First-principles data

According to rev-vdW-DF2, the reaction TaH3(Cp)* → TaH2(Cp)* + H* on Si-terminated TaSi2(10-12) has a r(Ta···H) of the scissile bond in the transition structure of 2.64 angstrom, a magnitude of the TS imaginary frequency with the slab atoms held fixed of 462 cm⁻¹, a Bader charge on the adsorbate in the transition state (net) of -0.15 e and a ZPE correction to E_a,fwd of -0.01 eV.